{"formula": "TaNbC2", "sg": "R-3m", "case": "(11-20) surface, 9.4 Å film", "xc": "DFT-LDA", "work function [eV]": 4.25}
{"formula": "GeSb2Se2Te2", "sg": "R-3m", "xc": "DFT (PBEsol)", "lattice constant a [Å]": 4.099, "lattice constant c [Å]": 37.98, "density [g/cm³]": 6.575, "mean distance to the nearest neighbour [Å]": 2.885, "shortest distance between two atoms [Å]": 2.780}
{"formula": "triclinic S1 Sb4 Se3 Te2", "sg": "#1", "case": "Te_{Se}^0 (site 1 of 3), 30-atom cell, chemical potentials of the pure elements", "xc": "r2SCAN+rVV10", "remark": "doubtful: it includes the strain energy of another functional's geometry", "formation energy [eV]": 0.28}
{"formula": "Al", "case": "(111)-oriented surface, 14.0 Å slab", "xc": "DFT (PBE)", "surface energy [J/m²]": 0.82, "experiment": "Al (Fm-3m): mean surface energy 1.1 J/m² (300 K, approximate)"}
{"formula": "MgHg2Zn3S6", "sg": "Cm", "case": "neutral Zn interstitial, 24-atom cell", "xc": "DFT (PBE)", "largest shift of a host atom [Å]": 1.453}
{"formula": "HfPtSSe3", "sg": "Pm", "case": "sheet, 2 layers", "xc": "DFT-LDA", "theoretical band gap [eV]": 0.40}
{"formula": "TaVSe5", "sg": "Pm", "xc": "PBE+D3(BJ)", "theoretical band gap [eV]": 0.26}
{"formula": "trigonal Cd3 Hg3 S3 Se1 Te2", "sg": "#157", "xc": "PET-OMAD-S+D3(BJ) (machine-learned potential)", "highest zone-centre vibration of the computed cell [cm⁻¹]": 269.9, "energy of mixing from CdHgSSe and CdHgSTe in the P3m1 structure [meV/atom]": -1.476}
{"formula": "Mg6S4SeTe", "sg": "P3m1", "case": "P substituting for S (site 2 of 4), 1 in 16", "xc": "HSE06 hybrid DFT", "remark": "doubtful: a missing or small moment may come from starting with too little spin, or none", "net spin moment of the cell [μB]": 0.000, "largest spin moment on one atom [μB]": 0.005}
{"formula": "tetragonal La1 Na1 O12 Sr2 Ti4", "sg": "#111", "xc": "DFT (PBE)", "lattice constant a [Å]": 5.515, "lattice constant c [Å]": 7.883}
{"formula": "BiInTe3", "sg": "C2/m", "case": "sheet, 2 layers", "xc": "PBE0", "remark": "doubtful: the cells may differ in a second way, such as a distortion that only some of them made, so their differences needn't come from the stated change", "theoretical smallest direct gap [eV]": 1.337}
{"formula": "cubic Fe3 Sn1", "sg": "#225", "xc": "MACE-MPA-0 (machine-learned potential)", "shear modulus (Hill average) [GPa]": 50.45, "Young's modulus (Hill average) [GPa]": 137.0, "elastic constant C11 [GPa]": 191.0, "elastic constant C12 [GPa]": 146.0, "elastic constant C44 [GPa]": 85.91, "Poisson's ratio (Hill average)": 0.358}
{"formula": "sulvanite Cu3NbS4", "sg": "#215", "case": "V_{Cu}^0, 32-atom cell, chemical potentials of the pure elements", "xc": "DFT (PBE)", "remark": "doubtful: it includes the strain energy of another functional's geometry", "formation energy [eV]": 1.09}
{"formula": "Cd5S2SeTe2", "sg": "Cm", "case": "neutral Se-on-S antisite (site 1 of 2), 30-atom cell, from the pure elements", "xc": "DFT (PBEsol)", "formation energy [eV]": 0.02}
{"formula": "pyrite-type MgF2", "case": "(001)-oriented surface, 5.0 Å slab", "xc": "DFT (PBEsol)", "electron affinity [eV]": 2.68}
{"formula": "rhombohedral S1 Se1 Sn1 Zn1", "sg": "#160", "case": "Se_{S}^0, 28-atom cell, chemical potentials of the pure elements", "xc": "DFT-LDA", "remark": "doubtful: it includes the strain energy of another functional's geometry", "formation energy [eV]": 0.30}
{"formula": "triclinic Co6 Ir1 Pt1 Rh4", "sg": "#1", "xc": "DFT (PBEsol)", "net magnetic moment [μB per atom]": 1.05}
{"formula": "pyrite-type NiAs2", "sg": "#205", "case": "(001)-oriented surface, 8.7 Å slab", "xc": "DFT (PBE)", "mean distance to the nearest neighbour [Å]": 2.332, "distance between the film's outermost nuclei [Å]": 6.795, "shortest distance between two atoms [Å]": 2.317}
{"formula": "γ-GaSe", "sg": "#160", "case": "2D slab, 2L", "xc": "HSE06@PBE", "electron affinity [eV]": 3.54, "experiment": "GaSe (phase not stated): electron affinity 3.35 eV"}
{"formula": "hexagonal Al1 B2", "sg": "#191", "case": "(11-20)-oriented surface, 10.5 Å slab", "xc": "DFT (PBE)", "remark": "doubtful: it includes the strain energy of another functional's geometry", "surface energy [J/m²]": 2.24}
{"formula": "rhombohedral Mg1 S2", "sg": "#166", "case": "(11-20)-oriented surface, 3.9 Å slab", "xc": "rVV10", "remark": "doubtful: it includes the strain energy of another functional's geometry", "surface energy [J/m²]": 0.60}
{"formula": "Al5PAs4", "sg": "Imm2", "case": "(100) surface, 4.0 Å film", "xc": "PET-OMat-S (machine-learned potential)", "surface energy [J/m²]": 0.60}
{"formula": "monoclinic Bi1 Sb1 Sn1 Te4", "sg": "#12", "case": "2D slab, 2L", "xc": "r2SCAN meta-GGA", "electron affinity [eV]": 4.26}
{"formula": "monoclinic Co1 Pd2 Ru1 Si8", "sg": "#10", "xc": "r2SCAN meta-GGA", "density of states within about 0.4 eV of the Fermi level [states/eV per atom]": 0.251}
{"formula": "γ-Fe", "case": "(110)-oriented surface, 9.9 Å slab", "xc": "DFT (PBE)", "net magnetic moment [μB per atom]": 2.05}
{"formula": "MgPbO2", "sg": "P4mm", "case": "sheet, 4 layers", "xc": "DFT-LDA", "electron affinity [eV]": 2.64}
{"formula": "monoclinic Ba1 Cl8 La2", "sg": "#12", "case": "(100)-oriented surface, 8.4 Å slab", "xc": "DFT (PBEsol)", "electron affinity [eV]": 3.40}
{"formula": "monoclinic ZrO2", "sg": "P21/c", "case": "(001) surface, 5.2 Å film", "xc": "PET-OMat-S (machine-learned potential)", "surface energy [J/m²]": 1.07, "experiment": "ZrO2 (monoclinic, P21/c): mean surface energy 2.9 J/m² (surface enthalpy, hydrated surface, averaged over facets, calorimetry on nanoparticles)"}
{"formula": "rhombohedral S2 Ta1", "sg": "#166", "case": "2D slab, 4L", "xc": "PBE+D3(BJ)", "density of states within about 0.2 eV of the Fermi level [states/eV per atom]": 0.479}
{"formula": "Bi1 Ge1 Sb1 Se4", "case": "P_{Se} (next to 3 Bi and 3 Sb) in a sheet, 1 of 16 replaced", "xc": "DFT (PBE)", "remark": "doubtful: the moment doesn't fit the electron count, so bands are partly filled on this k-mesh", "net spin moment of the cell [μB]": 0.777, "largest spin moment on one atom [μB]": 0.079}
{"formula": "monoclinic O8 Si2 Sn1 Ti1", "sg": "#6", "xc": "SevenNet-0 (machine-learned potential)", "shear modulus (Hill average) [GPa]": 121.7, "Young's modulus (Hill average) [GPa]": 312.0, "highest zone-centre vibration of the computed cell [cm⁻¹]": 856.5, "energy of mixing from SnSiO4 and TiSiO4 in the Pmn21 structure [meV/atom]": 4.648}
{"formula": "Pd1 S3 Se3 Ta2", "case": "Bi_{Se} (site 1 of 3) in a sheet, 1 of 9 replaced", "xc": "r2SCAN meta-GGA", "substitution energy [eV]": 1.53}